Formula, System, Method, Remark, Result
a-InGaZnO4 cooled at a rate of 270 × 10¹² K/s, "O atom (bonded to 2 In, 1 Ga and 1 Zn; 3.41 Å from the defect) at interstitial H (charge +1; as a hydroxyl; nearest metals In at 2.4 Å, In at 2.6 Å, Zn at 2.8 Å, Zn at 2.8 Å and Ga at 2.8 Å)", HSE06 on r2SCAN geometries, such values missed their lab check; a learned potential made the glass, quadrupole coupling C_Q of ¹⁷O 3.21 MHz
amorphous indium zinc oxide with an atomic In:Zn ratio of 1:2, "O atom (bonded to 2 In and 1 Zn at 1.89 to 2.11 Å), non-defective cell, melt-quench realization 1", r2SCAN with semicore states, such values missed their lab check; a learned potential made the glass, quadrupole coupling C_Q of ¹⁷O 4.82 MHz
amorphous Ga2O3 (a-Ga2O3), "O atom (bonded to 4 Ga; to 3 Ga without the defect; 2.13 Å from the defect) at an O vacancy (charge +2; the missing O was bonded to 3 Ga; nearest metals Ga at 1.8 Å, Ga at 2.2 Å, Ga at 2.4 Å, Ga at 2.4 Å and Ga at 3.2 Å)", DFT (r2SCAN), such values missed their lab check; a learned potential made the glass; includes a lasting rearrangement of the glass, quadrupole coupling C_Q of ¹⁷O -3.61 MHz; field-gradient asymmetry η 0.58
a-InGaZnO (In:Ga:Zn = 1:2:1), "O atom (bonded to 2 In and 2 Ga; 3.45 Å from the defect) at an O vacancy holding one H (charge -1; as H on metal; the missing O was bonded to 1 In, 2 Ga and 1 Zn; nearest metals Ga at 1.8 Å, In at 2.0 Å, In at 2.2 Å, Zn at 2.5 Å and In at 3.2 Å)", LAK on r2SCAN geometries, "such values missed their lab check; a learned potential made the glass; the structure isn't a minimum in HSE06; metals trap two of the electrons, and in HSE06 such forms are almost never as stable as charge +1", quadrupole coupling C_Q of ¹⁷O 3.37 MHz
amorphous indium gallium oxide with an atomic In:Ga ratio of 2:1, "O atom (bonded to 2 In and 1 Ga; 3.79 Å from the defect) at interstitial H (charge -1; as a hydroxyl; nearest metals Ga at 2.4 Å, In at 2.7 Å, In at 2.8 Å, In at 2.8 Å and In at 3.2 Å)", HSE06 on r2SCAN geometries, "such values missed their lab check; a learned potential made the glass; it may ionize in a larger cell; metals trap two of the electrons, and in HSE06 such forms are almost never as stable as charge +1", quadrupole coupling C_Q of ¹⁷O 5.37 MHz
a-InGaZnO (In:Ga:Zn = 1:1:2), "O atom (bonded to 1 In, 1 Ga and 2 Zn; 2.57 Å from the defect) at an O vacancy holding one H (charge +1; as H on metal; the missing O was bonded to 1 In, 1 Ga and 2 Zn; nearest metals Zn at 1.9 Å, Zn at 1.9 Å, In at 2.3 Å, Ga at 2.9 Å and Ga at 3.6 Å)", HSE06 on r2SCAN geometries, "such values missed their lab check; a learned potential made the glass; the sign means little, as η is near 1", quadrupole coupling C_Q of ¹⁷O -2.11 MHz
amorphous In-Ga-Zn oxide (In:Ga:Zn = 3:1:1), "O atom (bonded to 2 In and 1 Ga; 3.63 Å from the defect) at an O vacancy (charge +2; the missing O was bonded to 2 In and 1 Ga; nearest metals Ga at 1.9 Å, In at 2.2 Å, In at 2.2 Å, In at 3.4 Å and In at 3.8 Å)", HSE06 on r2SCAN geometries, such values missed their lab check; a learned potential made the glass; includes a lasting rearrangement of the glass, quadrupole coupling C_Q of ¹⁷O 5.29 MHz
a-InGaZnO (In:Ga:Zn = 2:1:1), "O atom (bonded to 1 In, 2 Ga and 1 Zn at 1.88 to 2.28 Å), non-defective cell, melt-quench realization 3", LAK on r2SCAN geometries, such values missed their lab check; a learned potential made the glass, quadrupole coupling C_Q of ¹⁷O 2.63 MHz
a-InGaZnO (In:Ga:Zn = 3:1:2), "O atom (bonded to 2 In, 1 Ga and 1 Zn; to 2 In and 1 Ga without the defect; 3.23 Å from the defect) at interstitial H (charge -1; as a hydroxyl; nearest metals Ga at 2.4 Å, In at 2.6 Å, Zn at 2.7 Å, In at 2.7 Å and In at 2.9 Å)", LAK on r2SCAN geometries, "such values missed their lab check; a learned potential made the glass; metals trap two of the electrons, and in HSE06 such forms are almost never as stable as charge +1; includes a lasting rearrangement of the glass", quadrupole coupling C_Q of ¹⁷O 3.39 MHz
a-InGaZnO (In:Ga:Zn = 2:1:3), "O atom (bonded to 3 In and 1 Zn at 2.09 to 2.39 Å), non-defective cell, melt-quench realization 2", DFT (r2SCAN), such values missed their lab check; a learned potential made the glass, quadrupole coupling C_Q of ¹⁷O -3.48 MHz; field-gradient asymmetry η 0.31
amorphous In2O3 (a-In2O3), "O atom (bonded to 4 In; 3.68 Å from the defect) at interstitial H (charge +1; as a hydroxyl; nearest metals In at 2.5 Å, In at 2.5 Å, In at 2.6 Å, In at 2.7 Å and In at 2.8 Å)", HSE06 on r2SCAN geometries, such values missed their lab check; a learned potential made the glass, quadrupole coupling C_Q of ¹⁷O -2.39 MHz
a-InGaZnO (In:Ga:Zn = 2:1:2), "O atom (bonded to 1 Ga and 3 Zn at 1.87 to 2.47 Å), non-defective cell, melt-quench realization 1", r2SCAN with semicore states, such values missed their lab check; a learned potential made the glass, quadrupole coupling C_Q of ¹⁷O 2.66 MHz
amorphous indium zinc oxide with an atomic In:Zn ratio of 1:3, "O atom (bonded to 1 In and 3 Zn; 3.07 Å from the defect) at an O vacancy holding one H (charge +1; as H on metal; the missing O was bonded to 1 In and 3 Zn; nearest metals Zn at 1.7 Å, In at 2.1 Å, Zn at 2.2 Å, Zn at 2.5 Å and Zn at 3.1 Å)", HSE06 on r2SCAN geometries, such values missed their lab check; a learned potential made the glass, quadrupole coupling C_Q of ¹⁷O 2.00 MHz
a-InGaZnO (In:Ga:Zn = 10:1:1), "O atom (bonded to 4 In; 2.80 Å from the defect) at an O vacancy holding two H (charge +2; as one H on metal and a hydroxyl; the missing O was bonded to 2 In, 1 Ga and 1 Zn; nearest metals In at 2.1 Å, Zn at 2.2 Å, In at 2.2 Å, Ga at 2.4 Å and Ga at 3.7 Å)", DFT (r2SCAN), such values missed their lab check; a learned potential made the glass, quadrupole coupling C_Q of ¹⁷O 2.79 MHz; field-gradient asymmetry η 0.53
a-InGaZnO (In:Ga:Zn = 4:1:1), "O atom (bonded to 4 In; 3.18 Å from the defect) at an O vacancy holding two H (charge +2; as one H on metal and a hydroxyl; the missing O was bonded to 4 In; nearest metals In at 2.1 Å, In at 2.2 Å, In at 2.3 Å, In at 2.7 Å and In at 3.6 Å)", LAK on r2SCAN geometries, such values missed their lab check; a learned potential made the glass; includes a lasting rearrangement of the glass, quadrupole coupling C_Q of ¹⁷O -2.25 MHz
a-InGaZnO (In:Ga:Zn = 1:3:2), "O atom (bonded to 3 Ga at 1.84 to 1.91 Å), non-defective cell, melt-quench realization 2", r2SCAN with semicore states, such values missed their lab check; a learned potential made the glass, quadrupole coupling C_Q of ¹⁷O 5.21 MHz